Computed values

PBEsol ΔSCF on r2SCAN+rVV10 geometries gives a C atom (bonded to 3 H and N; one of 8 alike) of intact adsorbed Sn(NMe2)4 on clean MgO(100) (surface concentration Γ = 0.71 nm⁻²) (remark: not checked against measurements) a carbon 1s binding energy minus that of carbon bonded to 3 hydrogen atoms and one nitrogen atom in gaseous Sn(NMe2)4 of -0.81 eV.

PBEsol ΔSCF on r2SCAN+rVV10 geometries gives a C atom (bonded to 3 H and C) of intact adsorbed EtI on hydroxylated m-ZrO2(-111) at a bridging OH coverage of 4.5 nm⁻² (surface concentration Γ = 0.75 nm⁻²) (remark: not checked against measurements) a core-level C 1s binding-energy shift (relative to C bonded to 3 H and C in gaseous EtI) of -0.90 eV.

RPBE ΔSCF on r2SCAN+rVV10 geometries gives a C atom (in C9H17N2Zr; bonded to H, 2 C and Zr; one of 5 alike) of the adsorbed product of the step ZrCp(NMe2)3 → Zr(C5H5)(NMe2)2* + NMe2* on bare TiN(100) (coverage 0.86 per nm²) (remark: not checked against measurements; the program warned about the relaxation's electronic state; the product may have lower forms) a core-level C 1s binding-energy shift (relative to C bonded to H, 2 C and Zr in gaseous ZrCp(NMe2)3, after adding the adsorbate-free surface's work function) of -1.95 eV.

r2SCAN ΔSCF on r2SCAN+rVV10 geometries gives a C atom (bonded to 3 H and C) of intact adsorbed acetic acid on bare zinc-blende ZnS(110) (coverage 0.82 per nm²) (remark: not checked against measurements) a C 1s binding energy shift relative to C bonded to 3 H and C in gas-phase AcOH of -0.41 eV, an initial-state C 1s binding energy shift with respect to C bound to 3 H and another C in gaseous AcOH of 0.90 eV and a C 1s BE shift due to final-state effects (ref. C bound to 3 H and C in AcOH vapour) of -1.31 eV.

RPBE ΔSCF on r2SCAN+rVV10 geometries predicts that a C atom (bonded to 3 H and Al) of intact adsorbed AlHMe2 on bare Mo(110) (coverage 0.89 per nm²) (remark: not checked against measurements; partly dissociated, with a bond stretched by over 18%; at best metastable, as a reacted form is lower) has a core-level C 1s binding-energy shift (relative to C bonded to 3 H and Al in gaseous AlHMe2, after adding the adsorbate-free surface's work function) of -1.64 eV.

r2SCAN ΔSCF on r2SCAN+rVV10 geometries gives a C atom (bonded to 3 H and C) of intact adsorbed acetic acid on clean Cu(100) surface (surface concentration Γ = 0.99 nm⁻²) (remark: not checked against measurements; the hole is probably overscreened in this small cell; a charge-transfer final state, so the main line may lie higher) a C 1s binding energy shift with respect to C bound to 3 H and another C in gaseous AcOH (adsorbate-free surface's work function added) of -0.63 eV and a final-state part of ΔBE(C 1s) vs. C bonded to 3 H and C in AcOH(g) (work function Φ of the adsorbate-free surface added) of -1.64 eV.

PBEsol ΔSCF on r2SCAN+rVV10 geometries predicts that a C atom (in C5H10O2; bonded to 3 H and C; one of 3 alike) of reacted tBuCOOH (turned into C6H13O2 (with CH3 from the slab, on Si)) on amorphous SiO2 surface with OSiMe3 and OH densities of 2.1 and 2.1 nm⁻², respectively (surface concentration Γ = 0.69 nm⁻²) (remark: not checked against measurements; one small patch, and a learned potential made the glass; the surface is metastable, as it has a lower form; other products may be lower) has a core-level C 1s binding-energy shift (relative to C bonded to 3 H and C in gaseous tBuCOOH, a mean over 3 such atoms) of -1.30 eV.

r2SCAN ΔSCF on HSE06 geometries gives a C atom (bonded to 1 H at 1.08 Å, 1 C at 1.55 Å and 2 Si at 1.85 to 1.93 Å; 1.2 Å from the defect's centre; 1.5 Å into the 4H-SiC from the interface at the Si face (0001) of 4H-SiC) at a regular C-C bond with added 2 F (charge 0; 0.4 Å into the 4H-SiC from the interface at the Si face (0001) of 4H-SiC) in a stack of SiO2 on the polar faces of 4H-SiC (model 4) (remark: atoms' shifts narrowly missed their lab check; one small model of the interface; a bond of the stack has broken; the named bond stays whole, and another breaks) a C 1s core-level shift (CLS) referenced to the same atom in the defect-free cell of -0.26 eV.

RPBE ΔSCF on r2SCAN+rVV10 geometries gives a C atom (in C12H33HfN4, which has no bond to the surface; bonded to 3 H and N; C-N 1.46 Å) of reacted Hf(NEtMe)4 (turned into C12H33HfN4 (with H from the slab, with no bond to the surface)) on Ru(0001) with 1 ML of H in fcc sites (surface concentration Γ = 0.63 nm⁻²) (remark: not checked against measurements; other products may be lower; the hole is probably overscreened in this small cell) a core-level C 1s binding-energy shift (relative to C bonded to 3 H and N in gaseous Hf(NEtMe)4, a mean over 4 such atoms, after adding the adsorbate-free surface's work function) of 0.04 eV.

PBEsol ΔSCF on r2SCAN+rVV10 geometries gives a C atom (bonded to 3 H and C) of intact adsorbed EtOH on clean β-Si3N4(10-10) surface (surface concentration Γ = 0.76 nm⁻²) (remark: not checked against measurements; a bond of the surface opens) a C 1s chemical shift relative to C bonded to 3 H and C in gas-phase EtOH of 0.49 eV.

HSE06 ΔSCF on r2SCAN+rVV10 geometries predicts that a C atom (in C4H10AlO; bonded to 3 H and C; one of 2 alike) of the adsorbed product of the step O-H* + AlMe2(OiPr) → O-AlMe(OiPr)* + CH4 on hydroxyl-covered anatase TiO2(001) with a terminal OH density of 4.7 × 10¹⁴ cm⁻² (surface concentration Γ = 0.78 nm⁻²) (remark: not checked against measurements; the real surface's full reconstruction is left out; the product may have lower forms) has a shift in carbon 1s binding energy from that of carbon bonded to 3 H and one C in gaseous dimethylaluminium isopropoxide of -0.33 eV.

CCSD(T) with a fixed core hole on r2SCAN+rVV10 geometries gives a C atom (bonded to 2 H and C; one of 2 alike) of gaseous 2,3-dimethyl-1,3-butadiene (dmbd) (isolated gas-phase molecule) a C 1s XPS peak shift in binding energy, referenced to C with 4 bonded H neighbours in CH4 vapour of -1.01 eV.

r2SCAN ΔSCF on r2SCAN+rVV10 geometries gives a C atom (in CH4Al; bonded to 3 H and Al) of reacted AlHMe2 (split into CH4AlCl (with Cl from the slab, on Cl) and CH3 (on Si)) on Cl-covered Si(100)-p(2×1) with all dimers doubly occupied (one Cl per dimer Si) (surface concentration Γ = 0.85 nm⁻²) (remark: not checked against measurements; other products may be lower) a core-level C 1s binding-energy shift (relative to C bonded to 3 H and Al in gaseous AlHMe2) of -1.24 eV, an initial-state part of the C 1s shift (relative to C bonded to 3 H and Al in gaseous AlHMe2) of 0.08 eV and a final-state (screening) part of the C 1s shift (relative to C bonded to 3 H and Al in gaseous AlHMe2) of -1.32 eV.

HSE06 ΔSCF on r2SCAN+rVV10 geometries predicts that a C atom (bonded to 2 H and 2 C; one of 2 alike) of intact adsorbed Ru(EtCp)2 on bare monoclinic HfO2(001) (coverage 0.95 per nm²) (remark: not checked against measurements; the surface is metastable, as it has a lower form; partly dissociated, with a bond stretched by over 18%; a bond of the surface opens) has a core-level C 1s binding-energy shift (relative to C bonded to 2 H and 2 C in gaseous Ru(EtCp)2) of -0.05 eV.

r2SCAN ΔSCF on r2SCAN+rVV10 geometries predicts that a C atom (in C4H10Ga; bonded to 3 H and C; one of 2 alike) of reacted GaEt3 (split into C4H10ClGa (with Cl from the slab, on Cl) and C2H5 (on Ge)) on Si0.5Ge0.5(100)-(2×1) with the dangling bond of every dimer atom saturated by one Cl (surface concentration Γ = 0.82 nm⁻²) (remark: not checked against measurements; one random arrangement of the alloy; other products may be lower) has a C 1s XPS chemical shift vs. C bonded to 3 H and one C in gaseous TEGa of -0.26 eV, an initial-state part of the C 1s shift (relative to C bonded to 3 H and C in gaseous GaEt3) of 0.98 eV and a final-state effect on the C 1s BE shift relative to C bonded to 3 H and C in gaseous GaEt3 of -1.24 eV.

r2SCAN ΔSCF on r2SCAN+rVV10 geometries predicts that a C atom (bonded to 3 H and N; C-N 1.52 Å) of intact adsorbed SiMe3(NMe2) on AlN(0001), with three F for every four top Al atoms (coverage 1.00 per nm²) (remark: not checked against measurements; the slab has an unscreened polarization field; a bond of the surface opens) has a ΔBE(C 1s) vs. C bonded to 3 H and 1 N in Me3SiNMe2(g) of -0.26 eV, a C 1s BE shift (initial-state only, vs. C bound to 3 H and N in TMSDMA gas) of 0.96 eV and an electronic relaxation component of the C 1s core-electron binding energy (CEBE) shift from C coordinated by 3 H and one N in gas-phase N,N-dimethyltrimethylsilylamine of -1.22 eV.